Calculations on the initial uptake of (cyclopentadienyl)tris(dimethylamido)hafnium with no inhibitor on Cu(111) (clean) vs. a-InGaZnO4 (6.9 OH nm⁻²) (p_precursor = 10 Pa) with transition-state theory on r2SCAN+rVV10 (no better than guessing on published processes) (remark: this method missed its lab check on sticking probabilities; first steps on ideal surfaces, not a film's selectivity; one patch of a glass that a learned potential made; the slab has a lower form; this approach missed its lab check on selectivity; uptake on Cu(111) may be too high; uptake on InGaZnO4 may be too high) yield a log10[uptake rate on Cu(111) / uptake rate on InGaZnO4] at 150 °C of 0.0, a log10[uptake rate on Cu(111) / uptake rate on InGaZnO4] at 250 °C of -0.1 and a log10[uptake rate on Cu(111) / uptake rate on InGaZnO4] at 350 °C of -0.8.